DFT results

Crystal & Space group & Functional & net magnetization [Bohr magnetons per atom] \\
\hline
Th$_3$Ni$_3$Bi$_4$ & I$\bar{4}$3d & DFT-PBE & 0.00 \\
SrMgSiS$_4$ & I$\bar{4}$ & HSEsol & 0.00 \\
TaO (tantalum monoxide) & Pm$\bar{3}$m & DFT-r2SCAN & 0.00 \\
CrNi3Si4 & R3 & DFT-PBE & 0.00 \\